Relaxed structures from a DFT study of MoCl5 adsorbed on Si-terminated tetragonal MoSi2(112) precovered with 5.6 I per nm²

They can include metastable forms and reference structures, such as a clean host or a free molecule. Learned potentials proposed many of the starting structures, and made any amorphous part.

A slab (Cl5I7Mo25Si60, net moment 2 μB), relaxed in rev-vdW-DF2 with the first 48 atoms held:
97
Lattice="12.8556 0 0 -3.222 9.6417 0 0 0 30" pbc="T T F"
Si 3.178 3.18 6
Si 9.606 3.18 6
Si -0.039 6.394 6
Si 6.389 6.394 6
Si 3.172 9.608 6
Si 9.6 9.608 6
Si 5.609 2.397 6.673
Si 12.036 2.397 6.673
Si 2.392 5.611 6.673
Si 8.82 5.611 6.673
Si -0.825 8.825 6.673
Si 5.603 8.825 6.673
Mo 1.581 1.583 7.321
Mo 8.009 1.583 7.321
Mo 4.793 4.797 7.321
Mo 11.22 4.797 7.321
Mo 1.576 8.011 7.321
Mo 8.004 8.011 7.321
Si 3.982 0.769 7.968
Si 10.41 0.769 7.968
Si 0.765 3.983 7.968
Si 7.193 3.983 7.968
Si 3.977 7.197 7.968
Si 10.404 7.197 7.968
Si 3.196 3.199 8.641
Si 9.624 3.199 8.641
Si -0.02 6.413 8.641
Si 6.407 6.413 8.641
Si 3.191 9.627 8.641
Si 9.619 9.627 8.641
Mo 5.597 2.385 9.289
Mo 12.024 2.385 9.289
Mo 2.38 5.599 9.289
Mo 8.808 5.599 9.289
Mo -0.836 8.813 9.289
Mo 5.591 8.813 9.289
Si 1.57 1.571 9.937
Si 7.997 1.571 9.937
Si 4.781 4.785 9.937
Si 11.209 4.785 9.937
Si 1.564 7.999 9.937
Si 7.992 7.999 9.937
Si 4 0.787 10.609
Si 10.428 0.787 10.609
Si 0.784 4.001 10.609
Si 7.212 4.001 10.609
Si 3.995 7.215 10.609
Si 10.423 7.215 10.609
Mo 3.199 3.204 11.254
Mo 9.614 3.174 11.269
Mo -0.034 6.411 11.273
Mo 6.4 6.42 11.258
Mo 3.193 9.605 11.29
Mo 9.619 9.604 11.267
Si 5.527 8.895 11.846
Si 5.614 2.405 11.871
Si 11.995 2.397 11.877
Si 2.405 5.608 11.867
Si 8.757 5.602 11.858
Si -0.804 8.814 11.859
Si 4.816 4.819 12.599
Si 8.225 7.957 12.563
Si 1.609 1.59 12.686
Si 8.049 1.601 12.72
Si -1.578 4.753 12.681
Si 1.599 7.997 12.733
Mo 3.986 0.802 13.088
Mo 0.81 3.994 13.111
Mo 7.194 3.996 13.166
Mo 3.998 7.129 13.246
Mo 10.492 0.788 13.252
Mo -2.341 7.235 13.263
Si 6.278 0.262 13.829
Si 3.187 3.143 13.832
Si 6.327 7.969 13.833
Si -3.118 9.595 13.825
Si 0.047 6.338 13.855
Si 9.469 2.853 14.241
Si 9.252 5.13 14.16
Si -0.435 2.267 14.413
Si 5.496 2.562 14.539
Si 2.442 5.48 14.494
Si -0.456 8.738 14.474
Si 6.085 5.77 14.57
Cl 7.157 9.482 15.742
I 3.698 8.478 15.783
I 9.819 6.615 16.086
Cl 8.894 2.668 16.473
I 5.316 2.22 17.006
I -0.355 2.449 16.979
I 2.162 5.353 16.991
I -0.492 8.929 16.972
I 6.094 5.967 17.072
Mo 10.184 1.068 17.935
Cl 8.228 0.062 18.631
Cl 8.329 9.105 18.848
Cl 10.22 2.6 19.635

A slab (Cl5I7Mo25Si60, net moment 1.8 μB), relaxed in rev-vdW-DF2 with the first 48 atoms held:
97
Lattice="12.8556 0 0 -3.222 9.6417 0 0 0 30" pbc="T T F"
Si 3.178 3.18 6
Si 9.606 3.18 6
Si -0.039 6.394 6
Si 6.389 6.394 6
Si 3.172 9.608 6
Si 9.6 9.608 6
Si 5.609 2.397 6.673
Si 12.036 2.397 6.673
Si 2.392 5.611 6.673
Si 8.82 5.611 6.673
Si -0.825 8.825 6.673
Si 5.603 8.825 6.673
Mo 1.581 1.583 7.321
Mo 8.009 1.583 7.321
Mo 4.793 4.797 7.321
Mo 11.22 4.797 7.321
Mo 1.576 8.011 7.321
Mo 8.004 8.011 7.321
Si 3.982 0.769 7.968
Si 10.41 0.769 7.968
Si 0.765 3.983 7.968
Si 7.193 3.983 7.968
Si 3.977 7.197 7.968
Si 10.404 7.197 7.968
Si 3.196 3.199 8.641
Si 9.624 3.199 8.641
Si -0.02 6.413 8.641
Si 6.407 6.413 8.641
Si 3.191 9.627 8.641
Si 9.619 9.627 8.641
Mo 5.597 2.385 9.289
Mo 12.024 2.385 9.289
Mo 2.38 5.599 9.289
Mo 8.808 5.599 9.289
Mo -0.836 8.813 9.289
Mo 5.591 8.813 9.289
Si 1.57 1.571 9.937
Si 7.997 1.571 9.937
Si 4.781 4.785 9.937
Si 11.209 4.785 9.937
Si 1.564 7.999 9.937
Si 7.992 7.999 9.937
Si 4 0.787 10.609
Si 10.428 0.787 10.609
Si 0.784 4.001 10.609
Si 7.212 4.001 10.609
Si 3.995 7.215 10.609
Si 10.423 7.215 10.609
Mo 3.202 3.191 11.29
Mo 9.621 3.197 11.258
Mo -0.014 6.403 11.287
Mo 6.4 6.407 11.256
Mo 3.187 9.628 11.265
Mo 9.62 9.628 11.255
Si 5.611 8.838 11.845
Si 12.047 2.403 11.864
Si 8.819 5.61 11.855
Si -0.817 8.839 11.869
Si 5.584 2.371 11.977
Si 2.381 5.615 11.996
Si 8.064 1.566 12.6
Si 4.871 4.794 12.582
Si 1.57 1.587 12.727
Si 1.626 8.03 12.707
Si 7.984 8.006 12.713
Si 11.179 4.79 12.765
Mo 10.442 0.794 13.12
Mo 7.253 4.009 13.146
Mo 10.376 7.223 13.103
Mo 4.078 7.27 13.134
Mo 3.984 0.72 13.187
Mo 0.732 3.957 13.174
Si 9.612 3.14 13.845
Si 3.062 3.415 13.836
Si -0.193 6.619 13.777
Si 9.555 9.579 13.83
Si 6.436 6.347 13.856
Si 3.183 9.541 13.909
Si 5.861 8.725 14.409
Si 12.071 2.338 14.483
Si 8.952 5.597 14.478
Si -1.018 8.941 14.496
Si 6.57 2.169 14.662
Si 3.692 5.566 14.807
I 3.983 1.911 15.806
I 0.771 5.364 15.753
Cl 7.552 2.136 16.637
Cl 2.708 8.78 16.615
I 12.022 2.213 16.991
I 9.054 5.512 16.969
I -1.179 8.697 16.996
I 6.289 8.661 16.969
I 4.551 5.239 17.129
Mo 7.182 0.187 18.336
Cl 5.347 1.307 19.141
Cl 8.787 1.347 19.506
Cl 3.801 8.052 19.747

A slab (Cl5I7Mo25Si60, net moment 0.9 μB), relaxed in rev-vdW-DF2 with the first 48 atoms held:
97
Lattice="12.8556 0 0 -3.222 9.6417 0 0 0 30" pbc="T T F"
Si 3.178 3.18 6
Si 9.606 3.18 6
Si -0.039 6.394 6
Si 6.389 6.394 6
Si 3.172 9.608 6
Si 9.6 9.608 6
Si 5.609 2.397 6.673
Si 12.036 2.397 6.673
Si 2.392 5.611 6.673
Si 8.82 5.611 6.673
Si -0.825 8.825 6.673
Si 5.603 8.825 6.673
Mo 1.581 1.583 7.321
Mo 8.009 1.583 7.321
Mo 4.793 4.797 7.321
Mo 11.22 4.797 7.321
Mo 1.576 8.011 7.321
Mo 8.004 8.011 7.321
Si 3.982 0.769 7.968
Si 10.41 0.769 7.968
Si 0.765 3.983 7.968
Si 7.193 3.983 7.968
Si 3.977 7.197 7.968
Si 10.404 7.197 7.968
Si 3.196 3.199 8.641
Si 9.624 3.199 8.641
Si -0.02 6.413 8.641
Si 6.407 6.413 8.641
Si 3.191 9.627 8.641
Si 9.619 9.627 8.641
Mo 5.597 2.385 9.289
Mo 12.024 2.385 9.289
Mo 2.38 5.599 9.289
Mo 8.808 5.599 9.289
Mo -0.836 8.813 9.289
Mo 5.591 8.813 9.289
Si 1.57 1.571 9.937
Si 7.997 1.571 9.937
Si 4.781 4.785 9.937
Si 11.209 4.785 9.937
Si 1.564 7.999 9.937
Si 7.992 7.999 9.937
Si 4 0.787 10.609
Si 10.428 0.787 10.609
Si 0.784 4.001 10.609
Si 7.212 4.001 10.609
Si 3.995 7.215 10.609
Si 10.423 7.215 10.609
Mo -0.023 6.424 11.249
Mo 3.201 3.183 11.25
Mo 9.623 3.205 11.26
Mo 6.418 6.392 11.261
Mo 9.616 9.601 11.261
Mo 3.182 9.635 11.354
Si 5.595 2.364 11.907
Si 12.01 2.386 11.908
Si 2.375 5.603 11.904
Si 8.774 5.645 11.855
Si 5.62 8.835 11.881
Si -0.876 8.852 11.872
Si -1.478 4.77 12.436
Si 1.555 1.585 12.636
Si 8.047 1.61 12.61
Si 1.715 7.949 12.561
Si 4.827 4.796 12.708
Si 8.028 7.995 12.711
Mo 10.433 0.792 13.137
Mo 4.043 7.208 13.13
Mo 7.226 3.929 13.222
Mo 0.827 3.974 13.151
Mo -2.376 7.128 13.23
Mo 3.95 0.835 13.28
Si 12.751 0.007 13.83
Si 3.22 3.229 13.777
Si 6.333 6.539 13.779
Si 9.527 4.902 13.99
Si -0.069 7.954 14.024
Si 3.137 9.404 14.126
Si 5.726 2.372 14.493
Si 9.359 2.635 14.484
Si 2.739 5.486 14.526
Si -0.46 5.603 14.512
Si 5.763 8.833 14.506
Si -0.446 2.235 14.558
Cl 2.735 1.096 15.425
I 7.279 5.313 15.763
I 9.891 8.124 15.835
Mo 4.95 0.583 16.168
Cl 0.774 8.02 16.155
Cl 5.21 2.938 16.628
I -1.203 5.363 16.927
I -0.188 1.897 17.038
I 8.888 2.529 16.974
I 2.859 5.393 17.019
I 6.265 8.481 16.953
Cl 3.365 9.563 17.621
Cl 3.657 0.709 18.258

A slab (Cl5I7Mo25Si60, net moment 2 μB), relaxed in rev-vdW-DF2 with the first 48 atoms held:
97
Lattice="12.8556 0 0 -3.222 9.6417 0 0 0 30" pbc="T T F"
Si 3.178 3.18 6
Si 9.606 3.18 6
Si -0.039 6.394 6
Si 6.389 6.394 6
Si 3.172 9.608 6
Si 9.6 9.608 6
Si 5.609 2.397 6.673
Si 12.036 2.397 6.673
Si 2.392 5.611 6.673
Si 8.82 5.611 6.673
Si -0.825 8.825 6.673
Si 5.603 8.825 6.673
Mo 1.581 1.583 7.321
Mo 8.009 1.583 7.321
Mo 4.793 4.797 7.321
Mo 11.22 4.797 7.321
Mo 1.576 8.011 7.321
Mo 8.004 8.011 7.321
Si 3.982 0.769 7.968
Si 10.41 0.769 7.968
Si 0.765 3.983 7.968
Si 7.193 3.983 7.968
Si 3.977 7.197 7.968
Si 10.404 7.197 7.968
Si 3.196 3.199 8.641
Si 9.624 3.199 8.641
Si -0.02 6.413 8.641
Si 6.407 6.413 8.641
Si 3.191 9.627 8.641
Si 9.619 9.627 8.641
Mo 5.597 2.385 9.289
Mo 12.024 2.385 9.289
Mo 2.38 5.599 9.289
Mo 8.808 5.599 9.289
Mo -0.836 8.813 9.289
Mo 5.591 8.813 9.289
Si 1.57 1.571 9.937
Si 7.997 1.571 9.937
Si 4.781 4.785 9.937
Si 11.209 4.785 9.937
Si 1.564 7.999 9.937
Si 7.992 7.999 9.937
Si 4 0.787 10.609
Si 10.428 0.787 10.609
Si 0.784 4.001 10.609
Si 7.212 4.001 10.609
Si 3.995 7.215 10.609
Si 10.423 7.215 10.609
Mo 6.412 6.417 11.25
Mo 9.602 9.626 11.241
Mo 3.191 3.174 11.274
Mo 9.626 3.17 11.272
Mo -0.024 6.401 11.277
Mo 3.179 9.631 11.271
Si -0.872 8.836 11.847
Si 5.622 2.396 11.86
Si 11.97 2.444 11.867
Si 2.386 5.612 11.86
Si 8.839 5.607 11.864
Si 5.61 8.826 11.872
Si 1.751 1.53 12.596
Si 8.03 8.036 12.6
Si 8.037 1.566 12.703
Si 4.825 4.797 12.718
Si 1.605 8.001 12.728
Si 11.239 4.786 12.797
Mo 7.221 4.014 13.087
Mo 4.012 7.212 13.107
Mo 0.848 4.032 13.224
Mo 10.41 7.22 13.157
Mo 10.437 0.711 13.289
Mo 4.066 0.809 13.265
Si 3.285 3.183 13.84
Si 9.525 3.378 13.846
Si 6.429 6.33 13.824
Si 0.031 6.295 13.864
Si 3.271 9.559 13.862
Si -0.115 1.653 13.977
Si -0.591 8.509 14.249
Si 2.74 5.521 14.435
Si 5.989 2.3 14.455
Si 8.818 5.683 14.515
Si 5.737 8.578 14.496
Si 9.315 9.032 14.539
I 9.828 1.88 15.864
I 0.474 3.156 15.975
I 3.487 0.221 16.141
Cl 2.811 5.613 16.619
I 5.867 2.637 16.958
I 8.748 5.356 16.999
I 5.425 8.283 16.97
Cl -0.549 6.373 17.126
I 9.319 9.098 17.066
Mo 1.036 6.165 18.724
Cl 2.369 7.95 19.044
Cl 1.738 4.124 19.395
Cl -0.369 6.558 20.46

A slab (Cl5I7Mo25Si60), relaxed in rev-vdW-DF2 with the first 48 atoms held:
97
Lattice="12.8556 0 0 -3.222 9.6417 0 0 0 30" pbc="T T F"
Si 3.178 3.18 6
Si 9.606 3.18 6
Si -0.039 6.394 6
Si 6.389 6.394 6
Si 3.172 9.608 6
Si 9.6 9.608 6
Si 5.609 2.397 6.673
Si 12.036 2.397 6.673
Si 2.392 5.611 6.673
Si 8.82 5.611 6.673
Si -0.825 8.825 6.673
Si 5.603 8.825 6.673
Mo 1.581 1.583 7.321
Mo 8.009 1.583 7.321
Mo 4.793 4.797 7.321
Mo 11.22 4.797 7.321
Mo 1.576 8.011 7.321
Mo 8.004 8.011 7.321
Si 3.982 0.769 7.968
Si 10.41 0.769 7.968
Si 0.765 3.983 7.968
Si 7.193 3.983 7.968
Si 3.977 7.197 7.968
Si 10.404 7.197 7.968
Si 3.196 3.199 8.641
Si 9.624 3.199 8.641
Si -0.02 6.413 8.641
Si 6.407 6.413 8.641
Si 3.191 9.627 8.641
Si 9.619 9.627 8.641
Mo 5.597 2.385 9.289
Mo 12.024 2.385 9.289
Mo 2.38 5.599 9.289
Mo 8.808 5.599 9.289
Mo -0.836 8.813 9.289
Mo 5.591 8.813 9.289
Si 1.57 1.571 9.937
Si 7.997 1.571 9.937
Si 4.781 4.785 9.937
Si 11.209 4.785 9.937
Si 1.564 7.999 9.937
Si 7.992 7.999 9.937
Si 4 0.787 10.609
Si 10.428 0.787 10.609
Si 0.784 4.001 10.609
Si 7.212 4.001 10.609
Si 3.995 7.215 10.609
Si 10.423 7.215 10.609
Mo 6.395 6.393 11.243
Mo 9.634 9.616 11.235
Mo 3.202 3.188 11.308
Mo 9.611 3.207 11.317
Mo -0.003 6.405 11.284
Mo 3.18 9.638 11.293
Si 5.535 2.449 11.874
Si 12.059 2.379 11.868
Si 8.797 5.587 11.881
Si -0.818 8.833 11.863
Si 5.58 8.823 11.903
Si 2.384 5.6 12.01
Si 8.211 1.526 12.564
Si 4.857 4.822 12.592
Si 1.623 8.036 12.625
Si 8.002 8.012 12.64
Si 1.575 1.561 12.704
Si 11.19 4.785 12.692
Mo 10.509 0.76 13.104
Mo 10.387 7.219 13.065
Mo 0.717 3.944 13.167
Mo 4.057 7.228 13.191
Mo 3.974 0.702 13.269
Mo 7.224 4.065 13.274
Si 6.443 6.428 13.778
Si -0.227 6.506 13.753
Si 9.609 9.525 13.814
Si 6.333 1.485 13.872
Si 3.045 3.402 13.885
Si 9.692 3.022 14.011
Si -0.633 2.182 14.486
Si 8.973 5.776 14.456
Si 6.04 8.69 14.534
Si -0.979 8.82 14.505
Si 2.812 8.905 14.602
Si 3.54 5.555 14.901
Cl 6.347 3.795 15.567
I 0.848 5.317 15.726
I 3.496 1.852 15.875
Mo 8.699 3.96 16.136
Cl 8.516 1.667 16.29
Cl 8.331 6.364 16.486
I -0.366 1.667 16.936
I -1.346 8.267 16.941
I 6.131 8.479 17.042
Cl 10.757 4.392 17.076
I 2.401 8.84 17.06
I 4.024 5.276 17.392
Cl 7.88 3.883 18.402

A slab (Cl5I7Mo25Si60, net moment 1.2 μB), relaxed in rev-vdW-DF2 with the first 48 atoms held:
97
Lattice="12.8556 0 0 -3.222 9.6417 0 0 0 30" pbc="T T F"
Si 3.178 3.18 6
Si 9.606 3.18 6
Si -0.039 6.394 6
Si 6.389 6.394 6
Si 3.172 9.608 6
Si 9.6 9.608 6
Si 5.609 2.397 6.673
Si 12.036 2.397 6.673
Si 2.392 5.611 6.673
Si 8.82 5.611 6.673
Si -0.825 8.825 6.673
Si 5.603 8.825 6.673
Mo 1.581 1.583 7.321
Mo 8.009 1.583 7.321
Mo 4.793 4.797 7.321
Mo 11.22 4.797 7.321
Mo 1.576 8.011 7.321
Mo 8.004 8.011 7.321
Si 3.982 0.769 7.968
Si 10.41 0.769 7.968
Si 0.765 3.983 7.968
Si 7.193 3.983 7.968
Si 3.977 7.197 7.968
Si 10.404 7.197 7.968
Si 3.196 3.199 8.641
Si 9.624 3.199 8.641
Si -0.02 6.413 8.641
Si 6.407 6.413 8.641
Si 3.191 9.627 8.641
Si 9.619 9.627 8.641
Mo 5.597 2.385 9.289
Mo 12.024 2.385 9.289
Mo 2.38 5.599 9.289
Mo 8.808 5.599 9.289
Mo -0.836 8.813 9.289
Mo 5.591 8.813 9.289
Si 1.57 1.571 9.937
Si 7.997 1.571 9.937
Si 4.781 4.785 9.937
Si 11.209 4.785 9.937
Si 1.564 7.999 9.937
Si 7.992 7.999 9.937
Si 4 0.787 10.609
Si 10.428 0.787 10.609
Si 0.784 4.001 10.609
Si 7.212 4.001 10.609
Si 3.995 7.215 10.609
Si 10.423 7.215 10.609
Mo 3.196 3.193 11.244
Mo 3.183 9.619 11.231
Mo 9.62 9.629 11.239
Mo 9.606 3.198 11.261
Mo -0.01 6.411 11.259
Mo 6.409 6.392 11.25
Si -0.797 2.402 11.86
Si 5.553 2.442 11.859
Si 2.408 5.614 11.881
Si 8.815 5.612 11.869
Si -0.816 8.822 11.867
Si 5.571 8.835 11.892
Si 8.113 1.536 12.639
Si 1.612 8.032 12.65
Si 8.019 8.004 12.74
Si 1.58 1.57 12.752
Si 4.777 4.779 12.772
Si 11.242 4.791 12.782
Mo 10.474 0.796 13.128
Mo 0.801 4.005 13.121
Mo 10.438 7.227 13.108
Mo 3.995 0.77 13.154
Mo 7.253 4.043 13.238
Mo 4.023 7.219 13.165
Si 9.665 3.129 13.849
Si 6.428 6.362 13.807
Si 9.608 9.581 13.833
Si 3.175 3.089 13.876
Si -0.004 6.395 13.852
Si 6.18 1.744 14.053
Si -0.683 2.395 14.472
Si 2.579 5.47 14.48
Si 9.152 5.528 14.46
Si 5.962 8.659 14.475
Si -0.836 8.864 14.481
Si 2.897 9.078 14.497
I 6.54 3.355 15.984
I 9.305 5.598 16.94
I 6.357 8.63 16.931
I -1.298 9.008 16.936
I -0.725 2.503 16.951
I 2.657 5.201 16.955
I 2.501 9.116 16.953
Cl 3.877 2.111 18.936
Cl 6.02 5.38 19.167
Cl 7.056 2.337 19.45
Mo 5.156 3.53 20.126
Cl 3.254 4.744 20.697
Cl 5.592 3.085 22.274

A slab (Cl5I7Mo25Si60, net moment 1.2 μB), relaxed in rev-vdW-DF2 with the first 48 atoms held:
97
Lattice="12.8556 0 0 -3.222 9.6417 0 0 0 30" pbc="T T F"
Si 3.178 3.18 6
Si 9.606 3.18 6
Si -0.039 6.394 6
Si 6.389 6.394 6
Si 3.172 9.608 6
Si 9.6 9.608 6
Si 5.609 2.397 6.672
Si 12.036 2.397 6.672
Si 2.392 5.611 6.672
Si 8.82 5.611 6.672
Si -0.825 8.824 6.672
Si 5.603 8.824 6.672
Mo 1.581 1.583 7.32
Mo 8.009 1.583 7.32
Mo 4.793 4.797 7.32
Mo 11.22 4.797 7.32
Mo 1.576 8.01 7.32
Mo 8.004 8.01 7.32
Si 3.982 0.769 7.968
Si 10.41 0.769 7.968
Si 0.765 3.983 7.968
Si 7.193 3.983 7.968
Si 3.977 7.197 7.968
Si 10.404 7.197 7.968
Si 3.196 3.199 8.641
Si 9.624 3.199 8.641
Si -0.02 6.413 8.641
Si 6.407 6.413 8.641
Si 3.191 9.627 8.641
Si 9.619 9.627 8.641
Mo 5.597 2.385 9.289
Mo 12.024 2.385 9.289
Mo 2.38 5.599 9.289
Mo 8.808 5.599 9.289
Mo -0.836 8.813 9.289
Mo 5.591 8.813 9.289
Si 1.57 1.571 9.937
Si 7.997 1.571 9.937
Si 4.781 4.785 9.937
Si 11.209 4.785 9.937
Si 1.564 7.999 9.937
Si 7.992 7.999 9.937
Si 4 0.787 10.609
Si 10.428 0.787 10.609
Si 0.784 4.001 10.609
Si 7.212 4.001 10.609
Si 3.995 7.215 10.609
Si 10.423 7.215 10.609
Mo 3.186 9.62 11.241
Mo 3.198 3.201 11.265
Mo 9.627 3.204 11.253
Mo -0.015 6.402 11.291
Mo 6.402 6.404 11.255
Mo 9.617 9.63 11.251
Si 5.615 2.394 11.873
Si 12.041 2.412 11.869
Si 8.826 5.609 11.865
Si -0.817 8.842 11.868
Si 5.602 8.838 11.857
Si 2.382 5.602 11.984
Si 4.857 4.773 12.589
Si 1.57 1.591 12.706
Si 1.621 8.041 12.727
Si 7.979 8.006 12.735
Si 8.005 1.562 12.75
Si 11.207 4.798 12.768
Mo 4.013 0.822 13.134
Mo 10.432 0.792 13.118
Mo 7.237 3.998 13.138
Mo 4.057 7.229 13.138
Mo 10.385 7.24 13.115
Mo 0.769 3.942 13.181
Si 9.607 3.15 13.84
Si -0.184 6.699 13.806
Si 3.21 9.535 13.848
Si 9.565 9.587 13.832
Si 3.176 3.15 13.866
Si 6.419 6.346 13.852
Si 5.899 2.219 14.483
Si -0.777 2.327 14.477
Si 8.908 5.626 14.478
Si 5.817 8.759 14.463
Si -0.946 9.092 14.499
Si 3.573 5.399 14.727
I 0.698 5.343 15.749
I 6.115 1.788 16.933
I 6.023 8.78 16.935
I 11.987 2.179 16.978
I 8.992 5.548 16.966
I -0.812 9.005 16.982
I 4.345 5.223 17.077
Cl 2.161 2.616 19.042
Cl 4.349 0.611 20.275
Cl 5.793 3.494 20.308
Mo 3.68 2.806 20.695
Cl 3.046 5.026 20.977
Cl 3.067 2.29 22.781

A slab (I7Mo24Si60), relaxed in rev-vdW-DF2 with the first 48 atoms held:
91
Lattice="12.8556 0 0 -3.222 9.6417 0 0 0 30" pbc="T T F"
Si 3.178 3.18 6
Si 9.606 3.18 6
Si -0.039 6.394 6
Si 6.389 6.394 6
Si 3.172 9.608 6
Si 9.6 9.608 6
Si 5.609 2.397 6.673
Si 12.036 2.397 6.673
Si 2.392 5.611 6.673
Si 8.82 5.611 6.673
Si -0.825 8.825 6.673
Si 5.603 8.825 6.673
Mo 1.581 1.583 7.321
Mo 8.009 1.583 7.321
Mo 4.793 4.797 7.321
Mo 11.22 4.797 7.321
Mo 1.576 8.011 7.321
Mo 8.004 8.011 7.321
Si 3.982 0.769 7.968
Si 10.41 0.769 7.968
Si 0.765 3.983 7.968
Si 7.193 3.983 7.968
Si 3.977 7.197 7.968
Si 10.404 7.197 7.968
Si 3.196 3.199 8.641
Si 9.624 3.199 8.641
Si -0.02 6.413 8.641
Si 6.407 6.413 8.641
Si 3.191 9.627 8.641
Si 9.619 9.627 8.641
Mo 5.597 2.385 9.289
Mo 12.024 2.385 9.289
Mo 2.38 5.599 9.289
Mo 8.808 5.599 9.289
Mo -0.836 8.813 9.289
Mo 5.591 8.813 9.289
Si 1.57 1.571 9.937
Si 7.997 1.571 9.937
Si 4.781 4.785 9.937
Si 11.209 4.785 9.937
Si 1.564 7.999 9.937
Si 7.992 7.999 9.937
Si 4 0.787 10.609
Si 10.428 0.787 10.609
Si 0.784 4.001 10.609
Si 7.212 4.001 10.609
Si 3.995 7.215 10.609
Si 10.423 7.215 10.609
Mo 3.204 3.178 11.267
Mo 9.62 3.2 11.255
Mo -0.016 6.414 11.289
Mo 6.403 6.399 11.264
Mo 3.17 9.626 11.254
Mo 9.623 9.628 11.257
Si 5.586 2.396 11.902
Si 12.041 2.412 11.863
Si 8.827 5.607 11.856
Si -0.812 8.841 11.872
Si 5.606 8.824 11.861
Si 2.376 5.608 11.989
Si 8.061 1.588 12.607
Si 4.865 4.774 12.564
Si 1.558 1.587 12.739
Si 7.986 8.003 12.701
Si 11.19 4.788 12.782
Si 1.625 8.033 12.766
Mo 10.427 0.793 13.117
Mo 4.067 7.22 13.142
Mo 10.382 7.227 13.113
Mo 0.753 3.954 13.167
Mo 7.256 4.014 13.151
Mo 4.003 0.841 13.305
Si 3.123 3.209 13.818
Si -0.176 6.647 13.798
Si 3.284 9.509 13.817
Si 9.519 9.588 13.833
Si 9.608 3.141 13.85
Si 6.436 6.357 13.861
Si 6.125 2.156 14.376
Si 12.056 2.354 14.47
Si 8.932 5.605 14.476
Si 5.884 8.716 14.468
Si -1.074 9 14.49
Si 3.684 5.393 14.747
I 0.766 5.333 15.753
I 4.584 1.18 16.246
I 12.014 2.184 16.981
I 8.901 5.397 16.971
I -1.351 8.641 16.981
I 5.772 8.919 16.953
I 4.525 5.059 17.085
